compound; symmetry; case; functional; tensile surface stress τ averaged over in-plane directions [N/m]
AgMgO2 (silver magnesium oxide); Cmmm; (130) surface plane, a half layer of AgMg termination above O; r²SCAN; 1.1
FeV3O8 (iron vanadium oxide); Cm; (010) surface plane, FeV3O8 termination above FeV3O8; r2SCAN+U; 1.4